Simulation summary

β-Ga2O3 [C2/m], Ca on Ga's site next to a vacancy of O, charge +2, spin 1/2, on the Ga site with 4 O at a mean 1.84 Å and the O site with 3 Ga at a mean 1.91 Å, about C1 symmetry, nucleus: Ga with 4 O at 1.82 to 1.85 Å, 3.33 Å from the atom with the most spin
functional: HSE06
⁶⁹Ga nuclear quadrupole coupling eQV_zz/h: 17.2 MHz
η_EFG: 0.55
net spin within the atom's Voronoi cell: -0.002 electrons
s-orbital spin population in the atom's PAW sphere: -0.001 electrons
p-orbital spin population in the atom's PAW sphere: -0.001 electrons

hafnium disilicide [Cmcm, orthorhombic], C49 structure, axes c < a < b, in tension along [100], other stresses relaxed
functional: r2SCAN
remark: past the first instability in r2SCAN
stored elastic energy at 25% elongation: 397.0 meV per atom

α-quartz silicon(IV) oxide [P3_221, trigonal], Zr_{Si}-Zr_{Si}, charge -1, spin 1/2, about C1 symmetry, nucleus: O with 2 Zr at 1.93 to 1.98 Å, 1.98 Å from the atom with the most spin
functional: PBEsol on HSE06 geometries
remark: a lower, rearranged state exists; the sign means little, as η is near 1
e²qQ/h for ¹⁷O: -1.34 MHz

GaN(10-10):OH,H (one OH per top Ga, one H per top N) with 2.0 OH nm⁻² → Cl, reaction OH(surface) + 1/2 Cl2(g) → Cl(surface) + 1/2 O2(g) + 1/2 H2(g), 0.99 nm² cell
functional: HSE06//r2SCAN+rVV10
remark: not checked against measurements
average reaction energy from zero to this coverage: 1.11 eV

face-centered cubic platinum, vacancy-assisted diffusion of substitutional Zn on Pt sites, path: the lowest for long-range travel
functional: RPBE
migration barrier: 1.16 eV

wolfram [Im-3m, cubic], step edge parallel to [0-11] (vicinal tilt toward (100)) between (211) terraces, unreconstructed, one layer high, from the vicinal (311) surface with terraces 7.3 Å wide, for the W atom with 10 neighbours within 3.28 Å
functional: PBEsol
displacement u_⊥ from the bulk lattice site (normal to the vicinal plane, positive outwards): -0.09 Å
average bond length change relative to bulk: -1.3 %
occupied d-band center relative to the Fermi level: -2.23 eV

the gas-phase protolysis WO(OH)3F + H2O → WO(OH)4 + HF
functional: r2SCAN-D4//ωB97X-D3(BJ)
remark: the same calculation in ωB97M-V missed its lab check on activation energies; the saddle lies below the separated products
enthalpic barrier at 298 K from infinitely separated reactants along the singlet reaction path: 0.8 kJ mol⁻¹

4H-SiC [P63mc], Al on Si's site next to interstitial F, on the hexagonal site of Si, net spin 0 μB at charge 0 and 1 μB at charge -1, in a metastable form at charge 0
functional: HSE06
remark: one charge is never the lowest (negative U); one vibration describes it poorly; from an extrapolated curve; such values missed their lab check
HR factor, q = -1, starting at the q = 0 geometry: 97

bare NiAl(110), surface Al atom (bonded to 6 Ni and 4 Al, and to O of the adsorbate; 0.1 Å above the adsorbate-free surface's top heavy atom) beside intact adsorbed phenol, coverage 1.08 per nm²
functional: r2SCAN ΔSCF on r2SCAN+rVV10 geometries
remark: its lab check passed, but had no case like this
binding energy offset of the aluminum 2p3/2 photoemission peak from the substrate's own peak: 0.30 eV
initial-state part of BE(Al 2p3/2) − BE(substrate Al 2p3/2): 0.50 eV
Al 2p3/2 XPS shift due to final-state effects, measured from the substrate's own peak: -0.20 eV

amorphous InGaZnO4 surface with 6.9 OH groups per nm², band of the bend of OH bonded to Ga (the higher in wavenumber of 2 such; one mode per cell) at the reacting site after the step O-ZrCl3* + H2O → O-ZrCl2(OH)* + HCl (earlier: ZrCl4 binds at O-H and loses Cl as HCl), 1.2 nm² cell
functional: r2SCAN+rVV10
remark: not checked against measurements; one small patch, and a learned potential made the glass; other bonds also changed, which the equation doesn't show; the product may have lower forms
I_IR per cell (E ⊥ surface): 7.7 km/mol

amorphous indium gallium zinc oxide with an atomic ratio of In:Ga:Zn = 1:1:2, O atom (bonded to 1 In, 1 Ga and 2 Zn at 1.86 to 2.39 Å), defect-free, quenched sample 7
functional: r2SCAN with semicore states
remark: such values missed their lab check; a learned potential made the glass
C_Q(¹⁷O): 2.69 MHz

surface reaction HI(a) → H(a) + I(a) over Si-terminated CoSi2(111) precovered by I at 7.2 per nm², 1.12 nm² cell
functional: harmonic transition-state theory on rev-vdW-DF2
remark: this method missed its lab check on clean surfaces' barriers
log10 of the forward rate constant in s⁻¹ at 200 °C: 12.5
log10 of the forward rate constant in s⁻¹ at 300 °C: 12.6
log10 of the forward rate constant in s⁻¹ at 400 °C: 12.6
log10 of the reverse rate coefficient in s⁻¹ per surface site at 300 °C, for unit coverages of the reacting species: 9.1
log10 of the probability of reaction per impinging gas molecule at 300 °C, provided the layer does not block it: 0.0